| formula | case | method | remark | result |
|---|---|---|---|---|
| restructured a-Si3N4 with NH2 and NH | one impact of a neutral 25 eV H atom, θ = 0° from the surface normal, impact parameter b = 1.12 Å (N, depth 4.2 Å) and 0.41 Å (Si, depth 5.2 Å), T_slab = 0 K, depth = 0 at the topmost host atom, negative above | r²SCAN molecular dynamics | one trajectory, not a mean; a learned potential made the glass | gain in potential energy (at 0.1 fs) -0.02 eV; gain in potential energy (at 1 fs) -0.03 eV; gain in potential energy (at 2 fs) -0.03 eV; gain in potential energy (at 2.9 fs) -0.04 eV; gain in potential energy (at 3.8 fs) -0.05 eV; gain in potential energy (at 4.7 fs) -0.06 eV |
| initially bare Ge(100), with buckled dimers (p(2×2)), then modified (added HCl: 3.1 per nm²) | recoil ejection of Cl from the surface, kick along the outward normal to the Cl atom, which has 1 Cl-Ge bond to the surface and is outermost, 1.28 nm² cell at 0 K, one trajectory after a recoil of 4.051 eV | r²SCAN molecular dynamics | - | gain in potential energy (at 13.11 fs) 0.94 eV; gain in potential energy (at 26.3 fs) 1.88 eV; gain in potential energy (at 41.7 fs) 2.56 eV; gain in potential energy (at 61.5 fs) 3.03 eV; gain in potential energy (at 87.9 fs) 3.33 eV |
| α-quartz SiO2(0001) with 9.7 geminal silanols per nm² plus 5.6 HF per nm² | one impact of a neutral 50 eV Ar atom, incident normal to the surface, aimed at a point 0.1 Å from the highest Si atom, on a line 0.63 Å from O 3.1 Å above the top and 0.63 Å from H 2.6 Å above the top, slab at 0 K, depths below the host's highest atom, with negative values above it | r²SCAN molecular dynamics | the total energy wasn't well conserved; one trajectory, not a mean | gain in potential energy (at 25.7 fs) 9.85 eV; gain in potential energy (at 33.1 fs) 13.92 eV; gain in potential energy (at 48.7 fs) 16.58 eV; gain in potential energy (at 99 fs) 24.26 eV; gain in potential energy (at 202.9 fs) 18.96 eV; gain in potential energy (at 243.6 fs) 16.82 eV |
| Si(100)-(2×1) with Cl-saturated dimers (1 Cl on each dimer Si) | one impact of a neutral 75 eV Ar atom, normal-incidence trajectory aimed 0.1 Å off the highest atom (Cl), 0.10 Å from Cl at height 1.9 Å above the top and 0.67 Å from top-level Si, slab at 0 K, depths from the highest host atom, positive downward | r²SCAN molecular dynamics | one trajectory, not a mean | gain in potential energy (at 37.2 fs) 9.64 eV; gain in potential energy (at 69.6 fs) 27.94 eV; gain in potential energy (at 152.2 fs) 47.03 eV; gain in potential energy (at 236.2 fs) 44.85 eV; gain in potential energy (at 278.2 fs) 39.99 eV; gain in potential energy (at 362.2 fs) 34.81 eV |
| Cl-modified Al(100) (0.8 Cl nm⁻² added to the bare surface) | recoil ejection of Cl from the surface, one trajectory with 3.972 eV imparted along the outward normal to the topmost atom, Cl, held to the surface by 2 Cl-Al bonds, 1.27 nm² surface cell at 0 K | r²SCAN molecular dynamics | the fragment may still share charge with the slab where its flight was stopped | gain in potential energy (at 12.98 fs) 0.58 eV; gain in potential energy (at 23.96 fs) 1.19 eV; gain in potential energy (at 39.03 fs) 1.81 eV; gain in potential energy (at 53.56 fs) 2.23 eV; gain in potential energy (at 73.72 fs) 2.66 eV; gain in potential energy (at 96.52 fs) 2.95 eV |
| reconstructed bare monoclinic HfO2(001) with O then replaced by 2 Br at 2.8 per nm² | recoil ejection of HfBr2 from the surface, collective outward surface-normal recoil of 11.77 eV on HfBr2 with its co-shared ligands, 3 Hf-O and 2 Br-Hf substrate bonds, Hf 2.47 Å below the highest atom, 1.06 nm² cell, 0 K, one trajectory | r²SCAN molecular dynamics | may be off, as the trajectory didn't conserve energy well | gain in potential energy (at 284.03 fs) 7.78 eV; gain in potential energy (at 380.03 fs) 8.56 eV |
| Mo(110)(2×1)-O at half-monolayer coverage, threefold-hollow sites | one impact of a neutral 50 eV Ar atom, incident normal to the surface, aimed at a point 0.1 Å from the highest Mo atom, on a line 1.77 Å from O 1.1 Å above the top and 1.78 Å from O 1.1 Å above the top, slab at 0 K, depths below the host's highest atom, with negative values above it | r²SCAN molecular dynamics | one trajectory, not a mean | gain in potential energy (at 116 fs) 26.07 eV; gain in potential energy (at 447.6 fs) 12.86 eV |
| bare TiN(100) | one impact of a neutral 50 eV Ar atom, incident along the normal, on a line that passes 0.63 Å from N at the top and 1.49 Å from Ti 0.2 Å below the top, slab at 0 K, depths below the host's highest atom, negative above it | r²SCAN molecular dynamics | one trajectory, not a mean | gain in potential energy (at 24.6 fs) 22.59 eV; gain in potential energy (at 31.9 fs) 21.97 eV; gain in potential energy (at 93 fs) 34.14 eV; gain in potential energy (at 149.4 fs) 26.64 eV; gain in potential energy (at 174.8 fs) 20.12 eV; gain in potential energy (at 204.8 fs) 15.56 eV |
| H-modified Cu(111) (4.6 H nm⁻² added to the bare surface) | recoil ejection of Cu from the surface, single MD trajectory, 5.359 eV outward normal recoil of Cu (9 Cu-Cu, 2 Cu-H surface bonds, depth 0.91 Å below the top atom), cell area 0.66 nm², 0 K | r²SCAN molecular dynamics | - | gain in potential energy (at 13.99 fs) 0.27 eV; gain in potential energy (at 27.19 fs) 0.76 eV; gain in potential energy (at 40.39 fs) 1.47 eV; gain in potential energy (at 55.79 fs) 2.38 eV; gain in potential energy (at 73.39 fs) 3.34 eV; gain in potential energy (at 97.59 fs) 4.34 eV |